DFT results

Within rev-vdW-DF2, SrInN (P4/nmm) is found to have an average DOS within approximately ±0.4 eV of the Fermi level of 0.173 states/eV per atom.
MgIn3Ga2O8 (Imm2) was studied in MACE-MPA-0 (machine-learned potential), where its polycrystalline shear modulus in the Voigt-Reuss-Hill approximation equals 55.30 GPa, its polycrystalline Young's modulus (Hill) equals 145.3 GPa, its highest zone-center phonon frequency of the computed cell equals 548.6 cm^-1, its ΔH_mix relative to MgGa5O8 (F-43m) and MgIn5O8 (F-43m) equals 14.26 meV per atom, its Poisson's ratio (Voigt–Reuss–Hill average) equals 0.314 and its polycrystalline P-wave velocity equals 5.838 km s⁻¹.
Within SCAN, Rb2Li2PbO4 (C2/m) is found to have an electron effective mass m* of 0.46 m_0.
Within HSE06 hybrid DFT, SrLuCuSe3 (Cmcm) is found to have a calculated energy band gap of 1.99 eV.
LiInF4 (Cmmm) (at the lattice parameters of LiGaF4) was studied in TASK, where its calculated minimum direct band gap equals 7.586 eV.
Within DFT (PBEsol), RbScGeCl6 (P312) (-2.25% biaxial strain in the (10-10) plane, other dimensions held) (remark: without LO-TO splitting) is found to have a highest optical phonon frequency at Γ of 314 cm^-1.
TaMoS3Se (P3m1) was studied in HSE06+D3(BJ), where its average DOS within approximately ±0.2 eV of the Fermi level equals 0.334 states/eV per atom.
BaCaCu (P4/nmm) was studied in DFT (PBEsol), where its ab-plane ρ × λ equals 15.32 10⁻¹⁶ Ω m², its ρ0λ along c equals 18.55 10⁻¹⁶ Ω m², its Poisson's ratio (Voigt–Reuss–Hill average) equals 0.290, its polycrystalline P-wave velocity equals 2.888 km s⁻¹, its shear sound speed (polycrystalline) equals 1.571 km s⁻¹ and its θD from elastic constants equals 165.1 K.
Within BLYP, LiRuF6 (P312) (+3% biaxial (11-20) strain at constant perpendicular cell length) is found to have a maximum spin magnetic moment on a single atom of 2.060 μ_B.
Within DFT-LDA, Rb4KH5 (R-3m) (remark: without LO-TO splitting) is found to have a highest optical phonon frequency at Γ of 776 cm^-1.
Within HISS+SOC, Rb2Au2HfS4 (C222) (on the lattice of Rb2Ag2HfS4) (remark: without LO-TO splitting) is found to have a highest optical phonon frequency at Γ of 374 cm^-1.
Within DFT (PBEsol), ordered AlAs0.2Sb0.8 (R3m) is found to have a C13 of 30.96 GPa, a C33 of 108.9 GPa, a C44 of 26.70 GPa, a Poisson's ratio (Voigt–Reuss–Hill average) of 0.273, a calculated Vickers hardness (empirical relation) of 4.549 GPa and a polycrystalline P-wave velocity of 4.833 km s⁻¹.